Computed values

At the RPBE//r2SCAN+rVV10 level, the reaction N-H* + SiMe3(NMe2) → N-SiMe3* + HNMe2 (first ligand exchange) on α-cristobalite SiO2(101) with 4.9 NH2 per nm² (1.63 nm² cell) (remark: not checked against measurements; the surface is metastable, as it has a lower form) shows a precursor-state adsorption energy before reaction (negative = bound) of 0.25 eV, an energy of the separated products relative to the separated reactants of -0.11 eV, a product-complex energy relative to the separated reactants (products adsorbed, not yet desorbed) of 0.14 eV and a desorption energy of the gaseous product of -0.25 eV.
According to RPBE//r2SCAN+rVV10, the etch step Cl2(g) → Cl (near the surface, with no covalent bond to it) + Cl (on its neighbour Ge), with the surface's Ge-Ge parted (the first reaction of Cl2 near the Ge-Ge back bond of (*Ge)3GeCl) on Ge(111) with one Cl bonded to every outermost Ge atom (1.25 nm² surface cell) (remark: not checked against measurements) has an adsorption energy of the unreacted molecule (negative = exothermic) of 0.10 eV.
At the RPBE//r2SCAN+rVV10 level, the etch step HF(g) → F (on 1 In) + H (on 1 O) (HF splitting its H-F bond, starting over In and O) on amorphous InGaZnO₄ surface bearing 6.9 OH per square nanometre (1.16 nm² surface cell) (remark: not checked against measurements; one patch of a glass that a learned potential made; the surface is metastable, as it has a lower form) shows an adsorption energy of the unreacted molecule (negative = exothermic) of -0.23 eV and a ΔE from the separated reactants to the product of -0.39 eV.
According to r2SCAN+rVV10, the etch step (*Si)SiBr3 + H2O(g) → *SiH + SiBr3(OH)(g) (H2O breaking the last Si-Si back bond) on hydrogen-terminated silicon (111) with one Si-H bond per top-layer atom (1.15 nm² surface cell) (remark: not checked against measurements) has an adsorption energy of the pre-reaction complex (negative if exothermic) of -0.22 eV, a ΔE_rxn with reactants and products at infinite separation of -0.59 eV, an adsorbed product complex energy with respect to the isolated reactants of -0.91 eV and a desorption energy of the gas-phase product of 0.32 eV.
At the r2SCAN+rVV10 level, the etch step (*N)SiF3 + CHF3(g) → *N(CHF2) + SiF4(g) (CHF3 breaking the last Si-N back bond; once the site has reacted with 2 HF) on F/NH-terminated β-Si₃N₄(0001) (6.0 F/nm², 6.0 NH/nm²) (1.50 nm² surface cell) (remark: not checked against measurements) shows an adsorption energy of the unreacted molecule (negative = exothermic) of -0.39 eV, a ΔE (separated reactants → separated products) of -0.40 eV, a lowest reaction energy found among the sites, separated reactants to separated products of -0.62 eV and a final-state energy before desorption, relative to the separated reactants of -0.76 eV.
According to HSE06-D3(BJ)//r2SCAN+rVV10, the ligand transfer F* + Sn(acac)2 → acac* + SnF(acac), which hands acac to the added Al atom (originally bonded to 5 F) on α-AlF3(01-12) with one added AlF3 unit (1.92 nm² cell) (remark: not checked against measurements) has an adsorption energy of the unreacted molecule (negative = exothermic) of -0.65 eV, a final-state energy before desorption, relative to the separated reactants of -2.06 eV and a reaction energy with the surface in its lowest-energy configuration found, separated reactants to separated products of -0.90 eV.
According to ωB97M-V//r2SCAN+rVV10, the etch step CH3Cl(g) → CH3 (on 1 O) + Cl (on 1 Al) (CH3Cl breaking its C-Cl bond) on α-Al₂O₃ (0001), clean surface (1.37 nm² surface cell) (remark: not checked against measurements) has an adsorption energy of the unreacted molecule (negative = exothermic) of -0.93 eV and a ΔE from the separated reactants to the product of -1.87 eV.
According to RPBE//r2SCAN+rVV10, the reaction SiMe2(NMe2)2 → SiMe2(NMe2)* + NMe2* (dissociative adsorption) on bare TiN(100) (1.16 nm² cell) (remark: not checked against measurements; its electronic state is in doubt) has a precursor-state adsorption energy before reaction (negative = bound) of 0.90 eV and an energy change from the separated reactants to the product, at the best site located of 0.81 eV.
At the r2SCAN+rVV10 level, the reaction Ga(C2H5)3(g) → Ga(C2H5)2* + C2H5* (dissociative adsorption) at the two atoms of one dimer (bare As and bare As) on clean GaAs(001)-(2×4)β2 (outermost-layer dimer, 2.55 nm² slab cell) (remark: not checked against measurements) shows a precursor-state adsorption energy before reaction (negative = bound) of -0.93 eV and a ΔE_rxn from the separated reactants to the product of -1.69 eV.
According to r2SCAN+rVV10, the reaction B2H6(g) → BH3* + BH3(g) (dissociative adsorption; one BH3 stays on the C atom) at the two atoms of one dimer (bare Si and bare C) on otherwise H-terminated Si(001)-(2×1) (2.36 nm² surface cell) (remark: not checked against measurements) has a precursor-state adsorption energy before reaction (negative = bound) of -0.24 eV.
According to rev-vdW-DF2//r2SCAN+rVV10, the reaction SiH4(g) → SiH3* + H* (dissociative adsorption; SiH3 goes to the P atom and H to the In atom) at the two atoms of one dimer (bare In and bare P) on clean InP(001) with the (2×4) mixed-dimer reconstruction (2.77 nm² surface cell) (remark: not checked against measurements) has a precursor-state adsorption energy before reaction (negative = bound) of -0.16 eV and a ΔE_rxn from the separated reactants to the product of -0.57 eV.
At the rev-vdW-DF2//r2SCAN+rVV10 level, the ligand transfer O* + SOCl2 → O-SOCl* + Cl*, which hands Cl to a top Hf atom (originally bonded to 5 O) on bare amorphous HfO2 (1.19 nm² cell) (remark: not checked against measurements; one patch of a glass that a learned potential made) shows an adsorption energy of the unreacted molecule (negative = exothermic) of -1.00 eV and a ΔE from the separated reactants to the product of -3.18 eV.
At the rev-vdW-DF2//r2SCAN+rVV10 level, the etch step CCl4(g) → CCl2 (on 1 O) + 2 Cl (each on 1 Ti) (CCl4 breaking its C-Cl bond) on bare rutile TiO2(110) (1.15 nm² cell) (remark: not checked against measurements; sensitive to the slab's thickness) shows an adsorption energy of the unreacted molecule (negative = exothermic) of -0.58 eV and a ΔE from the separated reactants to the product of -2.40 eV.
According to HSE06-D3(BJ)//r2SCAN+rVV10, the etch step *Ga + *OH + HF(g) → *Ga-F + H2O(g) (HF turning OH into H2O) on GaN(10-10), with one OH on each top Ga and one H on each top N (0.99 nm² cell) (remark: not checked against measurements) has an adsorption energy of the pre-reaction complex (negative if exothermic) of -0.78 eV, a ΔE_rxn with reactants and products at infinite separation of -0.20 eV, an energy of the separated products relative to the separated reactants for the best site found of -0.20 eV, an adsorbed product complex energy with respect to the isolated reactants of -0.63 eV and a desorption energy of the gas-phase product of 0.42 eV.
According to RPBE//r2SCAN+rVV10, the reaction RuCp2 → C10H9Ru* + H* (dissociative adsorption) on bare Ru(0001) surface (1.01 nm² surface cell) (remark: not checked against measurements) has a precursor-state adsorption energy before reaction (negative = bound) of 0.64 eV and a ΔE_rxn from the separated reactants to the product of 0.06 eV.
According to r2SCAN+rVV10, the reaction Si2H6(g) + H* → SiH3* + SiH4(g) (exchange with a surface group; the molecule's Si atom gives one of its own H atoms to the leaving group, and takes the surface's) at a surface Si atom on H-covered Si₀.₇₅Ge₀.₂₅(001)-(2×1) under −1.0% epitaxial strain, commensurate with Si (2.36 nm² surface cell) (remark: not checked against measurements; one random arrangement of the alloy) has a precursor-state adsorption energy before reaction (negative = bound) of -0.35 eV, an energy of the separated products relative to the separated reactants of -0.29 eV, a product-complex energy relative to the separated reactants (products adsorbed, not yet desorbed) of -0.44 eV and a desorption energy of the gaseous product of 0.15 eV.
According to HSE06-D3(BJ)//r2SCAN+rVV10, the reaction PH3(g) + H* → PH2* + H2(g) (exchange with a surface group; the two bonds swap partners) at a surface Ge atom next to Ge on hydrogen-covered silicon (001) 2×1 surface (2.36 nm² surface cell) (remark: not checked against measurements) has a precursor-state adsorption energy before reaction (negative = bound) of -0.30 eV, an energy of the separated products relative to the separated reactants of -0.38 eV, a product-complex energy relative to the separated reactants (products adsorbed, not yet desorbed) of -0.44 eV and a desorption energy of the gaseous product of 0.06 eV.
At the HSE06-D3(BJ)//r2SCAN+rVV10 level, the ligand transfer F* + SiCl2(CH3)2 → Cl* + SiFCl(CH3)2, which hands Cl to a top Y atom (originally bonded to 8 F) on YF₃(010) surface (1.66 nm² surface cell) (remark: not checked against measurements) shows an adsorption energy of the unreacted molecule (negative = exothermic) of -0.64 eV, a ΔE (separated reactants → separated products) of -0.37 eV, a final-state energy before desorption, relative to the separated reactants of -1.10 eV and a product desorption energy of 0.73 eV.
According to r2SCAN+rVV10, the etch step HBr(g) → Br (on 1 Al and 2 Ni) + H (on 1 Al and 1 Ni) (HBr breaking its H-Br bond) on (110)-oriented NiAl with a clean surface (0.92 nm² surface cell) (remark: not checked against measurements) has an adsorption energy of the unreacted molecule (negative = exothermic) of -0.29 eV and a ΔE from the separated reactants to the product of -1.65 eV.
At the ωB97M-V//r2SCAN+rVV10 level, the ligand transfer F* + Al(CH3)3 → CH3* + AlF(CH3)2, which hands CH3 to a top Hf atom (originally bonded to 6 F) on HfF₄(100) surface (1.52 nm² surface cell) (remark: not checked against measurements) shows an adsorption energy of the unreacted molecule (negative = exothermic) of -1.46 eV, a ΔE (separated reactants → separated products) of 0.14 eV, a final-state energy before desorption, relative to the separated reactants of -1.78 eV and a product desorption energy of 1.92 eV.
At the rev-vdW-DF2//r2SCAN+rVV10 level, the etch step HBr(g) → Br (on 1 Ga) + H (on 1 O) (HBr splitting its H-Br bond, starting over Ga and O) on fluorinated β-Ga2O3(010), with 2.9 terminal F and 8.7 bridging F per nm² (1.37 nm² surface cell) (remark: not checked against measurements; the surface is metastable, as it has a lower form) shows an adsorption energy of the pre-reaction complex (negative if exothermic) of -0.65 eV, a reaction energy ΔE_r (product relative to isolated reactants) of -0.66 eV and an energy of the same dissociation (from the separated reactants to its lowest product found, which may be bonded otherwise than in the equation) of -1.02 eV.